VGa₂PO₈ (P-4) by SG4 → CBM effective mass 2.80 m0
SbNS (P2₁/c) by DFT (LDA) → CBM effective mass 0.61 m0